Ti6CoGa2 (space group P-62m), neutral Ti vacancy (14-fold site), 27-atom cell by GGA-PBEsol -> DOS near EF (about ±0.4 eV) 1.171 states/eV per atom
Hf2ZrCo (space group Cmc21) by SevenNet-l3i5 (machine-learned potential) -> ΔHf -0.3 eV atom⁻¹
1T'-WTe2 (space group P21/m), sheet, 4 layers by rVV10 -> DOS near EF (about ±0.2 eV) 0.203 states/eV per atom
PtBr2I2 (space group C2/m), S substituting for Br, 1 in 10 by rVV10 -> substitution energy 1.6 eV